Relaxed structures from a DFT study of CH2OH adsorbed on Ru(0001) precovered with 2.5 acac per nm²

They can include metastable forms and reference structures, such as a clean host or a free molecule. Learned potentials proposed many of the starting structures, and made any amorphous part.

A slab (C21H31O9Ru100), relaxed in rev-vdW-DF2 with the first 50 atoms held:
161
Lattice="13.5531 0 0 -6.7765 11.7373 0 0 0 25" pbc="T T F"
Ru 0 1.565 6
Ru 2.711 1.565 6
Ru 5.421 1.565 6
Ru 8.132 1.565 6
Ru 10.842 1.565 6
Ru -1.355 3.912 6
Ru 1.355 3.912 6
Ru 4.066 3.912 6
Ru 6.777 3.912 6
Ru 9.487 3.912 6
Ru -2.711 6.26 6
Ru 0 6.26 6
Ru 2.711 6.26 6
Ru 5.421 6.26 6
Ru 8.132 6.26 6
Ru -4.066 8.607 6
Ru -1.355 8.607 6
Ru 1.355 8.607 6
Ru 4.066 8.607 6
Ru 6.776 8.607 6
Ru -5.421 10.955 6
Ru -2.711 10.955 6
Ru 0 10.955 6
Ru 2.711 10.955 6
Ru 5.421 10.955 6
Ru 1.355 0.782 8.138
Ru 4.066 0.782 8.138
Ru 6.777 0.782 8.138
Ru 9.487 0.782 8.138
Ru 12.198 0.782 8.138
Ru 0 3.13 8.138
Ru 2.711 3.13 8.138
Ru 5.421 3.13 8.138
Ru 8.132 3.13 8.138
Ru 10.843 3.13 8.138
Ru -1.355 5.477 8.138
Ru 1.355 5.477 8.138
Ru 4.066 5.477 8.138
Ru 6.777 5.477 8.138
Ru 9.487 5.477 8.138
Ru -2.711 7.825 8.138
Ru 0 7.825 8.138
Ru 2.711 7.825 8.138
Ru 5.421 7.825 8.138
Ru 8.132 7.825 8.138
Ru -4.066 10.172 8.138
Ru -1.355 10.172 8.138
Ru 1.355 10.172 8.138
Ru 4.066 10.172 8.138
Ru 6.777 10.172 8.138
Ru 0.012 10.954 10.239
Ru 0 1.573 10.277
Ru 2.696 1.564 10.293
Ru 5.428 1.565 10.277
Ru 8.115 1.558 10.273
Ru 10.841 1.572 10.272
Ru -1.353 3.918 10.273
Ru 1.35 3.915 10.288
Ru 4.064 3.914 10.287
Ru 6.765 3.919 10.285
Ru 9.493 3.916 10.264
Ru -2.719 6.257 10.274
Ru -0.011 6.256 10.267
Ru 2.722 6.254 10.27
Ru 5.421 6.264 10.282
Ru 8.124 6.258 10.285
Ru -4.069 8.623 10.284
Ru -1.361 8.606 10.267
Ru 1.347 8.626 10.279
Ru 4.062 8.612 10.291
Ru 6.769 8.609 10.281
Ru 2.703 10.944 10.284
Ru -5.428 10.953 10.287
Ru -2.719 10.954 10.259
Ru 5.411 10.951 10.269
Ru 4.07 0.807 12.302
Ru 6.757 0.781 12.325
Ru 9.485 0.772 12.329
Ru 12.178 0.776 12.326
Ru -0.028 3.139 12.342
Ru 5.428 3.08 12.331
Ru 8.157 3.136 12.344
Ru 1.357 5.516 12.299
Ru 9.512 5.493 12.313
Ru -2.712 7.796 12.295
Ru 0.001 7.818 12.302
Ru 2.682 7.829 12.328
Ru 4.057 10.169 12.315
Ru 6.746 10.173 12.308
Ru 1.325 0.776 12.412
Ru 2.731 3.128 12.353
Ru 10.75 3.144 12.356
Ru -1.372 5.495 12.376
Ru 4.078 5.472 12.36
Ru 6.798 5.461 12.386
Ru 8.162 7.844 12.386
Ru 5.414 7.869 12.361
Ru -4.041 10.195 12.387
Ru -1.4 10.177 12.4
Ru 1.336 10.181 12.393
O 1.446 7.022 13.987
H 8.555 8.514 14.136
C 9.673 2.728 14.177
H 8.592 3.059 14.34
H 2.867 3.665 14.278
C -1.251 11.223 14.3
C 1.137 2.232 14.449
O 0.096 3.038 14.387
O 4.309 5.374 14.444
O -1.034 5.674 14.417
O 5.683 7.858 14.426
C -2.152 9.989 14.395
O -3.478 10.245 14.402
O 12.176 0.723 14.459
O 9.636 1.296 14.485
C 6.77 7.116 14.462
O 1.016 10.441 14.495
H 4.922 0.368 14.587
C 1 0.795 14.636
H 5.228 2.733 14.589
C 6.71 5.674 14.584
H 10.572 1.006 14.694
C 5.509 4.903 14.65
C 13.276 0.206 14.897
C 2.407 2.864 14.943
C 8.056 7.768 14.876
C 0.078 11.205 14.905
H 10.233 3.276 14.956
H 7.6 5.201 15.007
H 1.86 0.272 15.062
H -2.266 7.94 15.055
H 3.17 2.126 15.206
H 8.824 7.05 15.186
C 5.609 3.53 15.271
C 1.515 6.957 15.304
H -0.669 8.685 15.315
C -1.75 8.875 15.332
H 5.876 9.929 15.352
H 6.639 3.271 15.546
H 3.59 7.421 15.486
C -0.587 5.596 15.598
H 7.851 8.485 15.686
H 2.49 8.804 15.65
H 2.151 3.489 15.82
C 6.372 10.786 15.84
C 2.626 7.74 15.917
H 8.052 0.76 16.123
C 0.6 6.232 16.057
C 7.099 0.217 16.185
H 4.964 3.508 16.166
H 7.347 10.479 16.238
H -1.399 3.756 16.286
H 6.277 0.901 16.427
H -2.058 9.14 16.363
H -2.473 5.156 16.523
C -1.427 4.817 16.583
H 5.724 11.102 16.676
H 2.647 7.635 17.009
H 0.411 11.214 17
H 0.788 6.194 17.13
H -1.071 4.914 17.616

A slab (C21H31O9Ru100), relaxed in rev-vdW-DF2 with the first 50 atoms held:
161
Lattice="13.5531 0 0 -6.7765 11.7373 0 0 0 25" pbc="T T F"
Ru 0 1.565 6
Ru 2.711 1.565 6
Ru 5.421 1.565 6
Ru 8.132 1.565 6
Ru 10.842 1.565 6
Ru -1.355 3.912 6
Ru 1.355 3.912 6
Ru 4.066 3.912 6
Ru 6.777 3.912 6
Ru 9.487 3.912 6
Ru -2.711 6.26 6
Ru 0 6.26 6
Ru 2.711 6.26 6
Ru 5.421 6.26 6
Ru 8.132 6.26 6
Ru -4.066 8.607 6
Ru -1.355 8.607 6
Ru 1.355 8.607 6
Ru 4.066 8.607 6
Ru 6.776 8.607 6
Ru -5.421 10.955 6
Ru -2.711 10.955 6
Ru 0 10.955 6
Ru 2.711 10.955 6
Ru 5.421 10.955 6
Ru 1.355 0.782 8.138
Ru 4.066 0.782 8.138
Ru 6.777 0.782 8.138
Ru 9.487 0.782 8.138
Ru 12.198 0.782 8.138
Ru 0 3.13 8.138
Ru 2.711 3.13 8.138
Ru 5.421 3.13 8.138
Ru 8.132 3.13 8.138
Ru 10.843 3.13 8.138
Ru -1.355 5.477 8.138
Ru 1.355 5.477 8.138
Ru 4.066 5.477 8.138
Ru 6.777 5.477 8.138
Ru 9.487 5.477 8.138
Ru -2.711 7.825 8.138
Ru 0 7.825 8.138
Ru 2.711 7.825 8.138
Ru 5.421 7.825 8.138
Ru 8.132 7.825 8.138
Ru -4.066 10.172 8.138
Ru -1.355 10.172 8.138
Ru 1.355 10.172 8.138
Ru 4.066 10.172 8.138
Ru 6.777 10.172 8.138
Ru 1.343 3.913 10.245
Ru 0.002 1.585 10.261
Ru 2.711 1.581 10.283
Ru 5.431 1.564 10.281
Ru 8.13 1.555 10.273
Ru 10.844 1.565 10.285
Ru -1.361 3.917 10.27
Ru 4.059 3.917 10.273
Ru 6.783 3.907 10.269
Ru 9.493 3.903 10.266
Ru -2.708 6.26 10.273
Ru -0.005 6.26 10.285
Ru 2.714 6.258 10.283
Ru 5.425 6.258 10.267
Ru 8.132 6.267 10.271
Ru -4.059 8.611 10.284
Ru -1.357 8.603 10.286
Ru 1.359 8.608 10.268
Ru 4.077 8.603 10.285
Ru 6.78 8.601 10.293
Ru 5.42 10.945 10.259
Ru -5.408 10.951 10.265
Ru -2.715 10.957 10.3
Ru -0.003 10.959 10.28
Ru 2.716 10.96 10.285
Ru 1.316 0.797 12.311
Ru 4.029 0.814 12.334
Ru 12.239 0.801 12.314
Ru 0.001 3.124 12.303
Ru 5.435 3.145 12.339
Ru 10.858 3.12 12.312
Ru 8.135 3.158 12.306
Ru 9.451 5.435 12.323
Ru 4.083 5.483 12.342
Ru 6.84 5.467 12.31
Ru 0.02 7.817 12.333
Ru 2.716 7.841 12.324
Ru 8.143 7.803 12.311
Ru 1.351 10.179 12.322
Ru 6.793 10.185 12.3
Ru 6.78 0.807 12.399
Ru 9.498 0.822 12.362
Ru 2.723 3.073 12.378
Ru -1.377 5.434 12.418
Ru 1.379 5.429 12.362
Ru -2.728 7.801 12.357
Ru 5.485 7.795 12.423
Ru -4.096 10.178 12.374
Ru -1.379 10.178 12.353
Ru 4.086 10.187 12.373
O -0.014 0.042 13.981
H 2.098 5.42 14.107
H 3.871 10.884 14.092
C 3.588 2.363 14.194
H -1.617 9.597 14.155
H 3.85 1.252 14.315
O -2.725 7.537 14.443
O 0.067 7.625 14.378
O 2.889 7.991 14.356
C 4.053 8.591 14.437
O -4.393 10.141 14.447
O 1.194 10.343 14.351
C 0.112 11.092 14.395
O 9.361 1.108 14.509
O 4.834 3.057 14.504
O 4.316 5.598 14.481
C 0.018 6.324 14.478
C 6.981 0.798 14.602
H 4.609 4.043 14.638
C -1.236 5.624 14.615
H 8.985 5.567 14.648
C -2.516 6.263 14.641
C 5.268 7.827 14.63
C 5.326 6.407 14.726
C -1.15 10.398 14.84
C 1.26 5.59 14.889
C 4.079 10.03 14.861
C 8.24 1.359 15.04
H 2.852 2.515 15.007
H -1.195 4.622 15.044
H 6.861 4.898 14.992
H 6.109 1.254 15.077
H 6.12 8.363 15.057
H -0.518 2.3 15.247
H -1.939 11.088 15.152
C 0.155 0.294 15.268
H 1.047 4.608 15.328
C 9.903 5.494 15.265
H 5.026 10.3 15.341
H 10.145 4.434 15.411
C 6.472 5.801 15.492
H 3.207 10.212 15.508
H 11.764 1.143 15.622
H 1.842 6.238 15.563
H 7.288 6.517 15.638
C -4.736 10.385 15.64
H -0.87 9.705 15.654
C -0.727 1.371 15.814
H 7.447 3.017 16.147
C -5.713 11.341 16.051
H 9.669 5.967 16.236
C 8.216 2.237 16.262
H -3.437 8.801 16.273
H 9.197 2.694 16.435
H 6.078 5.497 16.481
C -4.02 9.611 16.729
H -0.562 1.543 16.885
H 7.931 1.637 17.142
H -5.752 11.546 17.123
H -3.339 10.275 17.288
H -4.738 9.201 17.456

A slab (C21H31O9Ru100), relaxed in rev-vdW-DF2 with the first 50 atoms held:
161
Lattice="13.5531 0 0 -6.7765 11.7373 0 0 0 25" pbc="T T F"
Ru 0 1.565 6
Ru 2.711 1.565 6
Ru 5.421 1.565 6
Ru 8.132 1.565 6
Ru 10.842 1.565 6
Ru -1.355 3.912 6
Ru 1.355 3.912 6
Ru 4.066 3.912 6
Ru 6.777 3.912 6
Ru 9.487 3.912 6
Ru -2.711 6.26 6
Ru 0 6.26 6
Ru 2.711 6.26 6
Ru 5.421 6.26 6
Ru 8.132 6.26 6
Ru -4.066 8.607 6
Ru -1.355 8.607 6
Ru 1.355 8.607 6
Ru 4.066 8.607 6
Ru 6.776 8.607 6
Ru -5.421 10.955 6
Ru -2.711 10.955 6
Ru 0 10.955 6
Ru 2.711 10.955 6
Ru 5.421 10.955 6
Ru 1.355 0.782 8.138
Ru 4.066 0.782 8.138
Ru 6.777 0.782 8.138
Ru 9.487 0.782 8.138
Ru 12.198 0.782 8.138
Ru 0 3.13 8.138
Ru 2.711 3.13 8.138
Ru 5.421 3.13 8.138
Ru 8.132 3.13 8.138
Ru 10.843 3.13 8.138
Ru -1.355 5.477 8.138
Ru 1.355 5.477 8.138
Ru 4.066 5.477 8.138
Ru 6.777 5.477 8.138
Ru 9.487 5.477 8.138
Ru -2.711 7.825 8.138
Ru 0 7.825 8.138
Ru 2.711 7.825 8.138
Ru 5.421 7.825 8.138
Ru 8.132 7.825 8.138
Ru -4.066 10.172 8.138
Ru -1.355 10.172 8.138
Ru 1.355 10.172 8.138
Ru 4.066 10.172 8.138
Ru 6.777 10.172 8.138
Ru 1.341 3.921 10.229
Ru 8.13 1.549 10.274
Ru 0.008 1.577 10.266
Ru 2.708 1.576 10.292
Ru 5.429 1.559 10.286
Ru 10.848 1.561 10.287
Ru -1.361 3.914 10.275
Ru 4.058 3.917 10.276
Ru 6.783 3.91 10.282
Ru 9.494 3.898 10.262
Ru 2.703 6.248 10.277
Ru -2.71 6.263 10.264
Ru -0.005 6.258 10.274
Ru 5.419 6.261 10.28
Ru 8.132 6.264 10.283
Ru -4.058 8.612 10.292
Ru -1.358 8.593 10.293
Ru 1.354 8.61 10.285
Ru 4.08 8.609 10.276
Ru 6.779 8.592 10.288
Ru -5.411 10.949 10.269
Ru 5.406 10.938 10.254
Ru -2.716 10.956 10.306
Ru 0 10.953 10.282
Ru 2.715 10.957 10.273
Ru 1.322 0.785 12.322
Ru 4.033 0.813 12.338
Ru 12.227 0.769 12.326
Ru 0.017 3.135 12.31
Ru 5.428 3.137 12.329
Ru 8.147 3.126 12.296
Ru 10.867 3.108 12.308
Ru 1.352 5.421 12.306
Ru 9.484 5.426 12.304
Ru 4.029 5.48 12.335
Ru 2.711 7.838 12.322
Ru 8.144 7.828 12.313
Ru 1.383 10.18 12.34
Ru 4.08 10.185 12.309
Ru 6.757 10.176 12.312
Ru 6.78 0.798 12.395
Ru 9.524 0.792 12.371
Ru 2.72 3.096 12.396
Ru 6.813 5.458 12.357
Ru -2.719 7.78 12.367
Ru 0.021 7.797 12.351
Ru 5.441 7.821 12.435
Ru -4.095 10.176 12.387
Ru -1.376 10.166 12.354
Ru -1.354 5.425 12.479
O 13.542 0.011 13.984
C 3.621 2.483 14.232
H 2.227 7.933 14.245
H -1.525 9.591 14.179
H 3.852 1.387 14.408
O 4.023 5.713 14.411
C -2.334 5.951 14.382
C 4.293 7.026 14.417
O -2.699 7.255 14.373
O 1.271 10.373 14.384
C 0.179 11.111 14.407
O 9.368 1.208 14.49
O 4.896 3.161 14.488
O 6.865 5.513 14.504
O 0.114 7.688 14.502
O -4.28 10.248 14.483
C 7.002 0.819 14.593
H 4.71 4.135 14.638
C -0.909 5.556 14.592
C 5.62 7.556 14.64
H 9.213 5.083 14.655
C -1.09 10.424 14.844
C 6.768 6.736 14.887
C 3.17 7.919 14.874
C 8.23 1.469 14.987
H 2.889 2.736 15.021
H 10.573 3.984 15.037
H 3.478 8.96 15.024
H 6.113 1.254 15.056
H -0.803 4.6 15.114
C 10.236 5.03 15.081
C -0.087 6.61 15.119
H 5.66 8.551 15.088
H -1.89 11.125 15.093
H 8.806 7.384 15.243
C 0.004 0.078 15.3
H 12.441 1.877 15.465
H 11.462 0.424 15.569
H 7.63 3.398 15.685
H -0.84 9.789 15.712
C -4.653 10.469 15.672
C 7.845 7.287 15.779
H 2.774 7.508 15.818
C 12.426 0.856 15.889
C 8.141 2.5 16.079
H 10.147 5.343 16.141
C -5.798 11.214 16.08
H 7.559 8.261 16.191
H 9.143 2.779 16.424
H -3.216 9.036 16.382
H 1.279 5.737 16.514
C 0.45 6.465 16.518
H 8.008 6.572 16.603
C -3.781 9.892 16.773
H 7.537 2.129 16.92
H 0.819 7.428 16.893
H 12.473 0.902 16.984
H -3.065 10.655 17.123
H -0.327 6.071 17.191
H -5.924 11.325 17.158
H -4.38 9.583 17.642

A slab (C21H31O9Ru100), relaxed in rev-vdW-DF2 with the first 50 atoms held:
161
Lattice="13.5531 0 0 -6.7765 11.7373 0 0 0 25" pbc="T T F"
Ru 0 1.565 6
Ru 2.711 1.565 6
Ru 5.421 1.565 6
Ru 8.132 1.565 6
Ru 10.842 1.565 6
Ru -1.355 3.912 6
Ru 1.355 3.912 6
Ru 4.066 3.912 6
Ru 6.777 3.912 6
Ru 9.487 3.912 6
Ru -2.711 6.26 6
Ru 0 6.26 6
Ru 2.711 6.26 6
Ru 5.421 6.26 6
Ru 8.132 6.26 6
Ru -4.066 8.607 6
Ru -1.355 8.607 6
Ru 1.355 8.607 6
Ru 4.066 8.607 6
Ru 6.776 8.607 6
Ru -5.421 10.955 6
Ru -2.711 10.955 6
Ru 0 10.955 6
Ru 2.711 10.955 6
Ru 5.421 10.955 6
Ru 1.355 0.782 8.138
Ru 4.066 0.782 8.138
Ru 6.777 0.782 8.138
Ru 9.487 0.782 8.138
Ru 12.198 0.782 8.138
Ru 0 3.13 8.138
Ru 2.711 3.13 8.138
Ru 5.421 3.13 8.138
Ru 8.132 3.13 8.138
Ru 10.843 3.13 8.138
Ru -1.355 5.477 8.138
Ru 1.355 5.477 8.138
Ru 4.066 5.477 8.138
Ru 6.777 5.477 8.138
Ru 9.487 5.477 8.138
Ru -2.711 7.825 8.138
Ru 0 7.825 8.138
Ru 2.711 7.825 8.138
Ru 5.421 7.825 8.138
Ru 8.132 7.825 8.138
Ru -4.066 10.172 8.138
Ru -1.355 10.172 8.138
Ru 1.355 10.172 8.138
Ru 4.066 10.172 8.138
Ru 6.777 10.172 8.138
Ru 1.344 3.911 10.243
Ru 0.013 6.271 10.25
Ru 5.435 1.546 10.286
Ru 0.004 1.567 10.272
Ru 2.704 1.567 10.272
Ru 8.123 1.565 10.259
Ru 10.854 1.562 10.263
Ru -1.362 3.911 10.298
Ru 4.06 3.907 10.261
Ru 6.766 3.917 10.284
Ru 9.489 3.921 10.26
Ru -2.698 6.244 10.258
Ru 2.715 6.25 10.283
Ru 5.424 6.263 10.285
Ru 8.132 6.26 10.312
Ru -4.061 8.617 10.265
Ru -1.355 8.611 10.292
Ru 1.36 8.599 10.286
Ru 4.064 8.605 10.278
Ru 6.766 8.608 10.265
Ru 0.004 10.95 10.274
Ru 2.698 10.943 10.266
Ru -5.419 10.963 10.265
Ru -2.709 10.95 10.291
Ru 5.419 10.957 10.279
Ru 4.036 0.783 12.342
Ru 9.506 0.787 12.326
Ru 12.191 0.805 12.312
Ru -0.02 3.112 12.314
Ru 2.749 3.071 12.348
Ru 5.421 3.096 12.318
Ru 8.195 3.143 12.302
Ru 1.366 5.414 12.349
Ru 4.065 5.447 12.333
Ru -2.742 7.827 12.333
Ru 8.13 7.876 12.304
Ru -4.05 10.164 12.328
Ru -1.387 10.168 12.327
Ru 4.083 10.214 12.343
Ru 6.798 10.19 12.318
Ru 1.316 0.783 12.357
Ru 6.79 0.752 12.424
Ru 10.802 3.11 12.369
Ru -1.305 5.459 12.421
Ru 6.812 5.463 12.418
Ru 9.541 5.535 12.357
Ru -0.024 7.817 12.35
Ru 2.72 7.809 12.35
Ru 5.433 7.843 12.374
Ru 1.329 10.163 12.369
O 9.224 2.826 14.086
H 7.375 4.811 14.065
O -3.181 6.592 14.122
O -5.471 9.597 14.094
C 3.627 2.307 14.159
H 3.817 1.192 14.326
C 9.081 1.437 14.342
C -0.763 6.72 14.254
H 3.736 10.495 14.313
O 0.894 0.939 14.394
O 4.385 5.425 14.433
C -2.017 5.872 14.35
O 3.03 7.819 14.38
O 1.197 10.411 14.416
C 7.638 1.07 14.484
O 4.881 2.964 14.467
O 1.245 5.449 14.497
C 5.516 6.133 14.452
C 5.447 7.575 14.548
H -1.064 7.762 14.505
C 4.233 8.337 14.495
H 4.651 3.968 14.597
C 0.404 11.464 14.622
H 6.989 1.837 14.931
H 2.862 2.546 14.92
C 6.777 5.447 14.871
H 6.325 8.083 14.95
C 0.461 6.318 14.96
C 4.288 9.758 14.976
H -1.445 10.364 14.956
H 5.303 10.125 15.172
H 11.031 1.143 15.262
H 10.552 4.206 15.292
H 7.526 6.131 15.285
H -3.936 8.058 15.434
C -5.16 9.822 15.353
C -0.836 11.157 15.43
C 9.962 1.066 15.52
H -1.232 4.242 15.529
C -2.138 4.863 15.464
H 5.313 0.307 15.586
C 0.971 0.545 15.599
H 6.557 4.626 15.572
H 9.74 0.053 15.872
H 3.672 9.819 15.891
H 1.033 8.046 16.021
C -5.381 11.008 16.048
C -4.588 8.647 16.095
H 9.752 1.769 16.349
C 0.794 6.992 16.253
H 0.948 2.561 16.357
H -2.281 5.391 16.427
H 8.149 7.978 16.422
H -0.506 10.775 16.415
C 0.549 1.572 16.627
H -0.551 1.653 16.611
H 1.673 6.526 16.713
H -0.069 6.983 16.938
H -4.037 8.964 16.991
H -5.198 10.941 17.121
H 0.862 1.304 17.643
